Simulation summary

| compound | symmetry | theory | remark | volume [Å³ per atom] |
|---|---|---|---|---|
| iodine trifluoride | Cmc2<sub>1</sub> | HSE06+D3(BJ) | doubtful: the cell's symmetry or starting geometry may have kept it from a lower structure | 18.1 |
| AsIrSr | P6<sub>3</sub>/mmc | rSCAN | - | 23.3 |